Computed values

DFT-r2SCAN run on Ag4OF (P2/m) finished: states at the Fermi level per eV per atom of its element (Ag 4d) = 0.080, states at the Fermi level per eV per atom of its element (O 2p) = 0.60, states at the Fermi level per eV per atom of its element (F 2p) = 0.037
DFT-r2SCAN run on orthorhombic La3Al3Sn2 (Cmcm, orthorhombic) finished: states at the Fermi level per eV per atom of its element (La 5d) = 0.87, states at the Fermi level per eV per atom of its element (La 4f) = 0.074, states at the Fermi level per eV per atom of its element (Al 3p) = 0.28, states at the Fermi level per eV per atom of its element (Sn 5s) = 0.028, states at the Fermi level per eV per atom of its element (Sn 5p) = 0.15
DFT-r2SCAN run on tetragonal BaAuIn5 (P4/mmm, tetragonal) finished: states at the Fermi level per eV per atom of its element (Ba 5d) = 0.41, states at the Fermi level per eV per atom of its element (Au 5d) = 0.091, states at the Fermi level per eV per atom of its element (In 5s) = 0.085, states at the Fermi level per eV per atom of its element (In 5p) = 0.38
DFT-r2SCAN run on tetragonal La2RhPd3Si4 (P-4m2, tetragonal) finished: states at the Fermi level per eV per atom of its element (La 5d) = 0.69, states at the Fermi level per eV per atom of its element (La 4f) = 0.068, states at the Fermi level per eV per atom of its element (Rh 4d) = 0.90, states at the Fermi level per eV per atom of its element (Pd 4d) = 0.25, states at the Fermi level per eV per atom of its element (Si 3p) = 0.39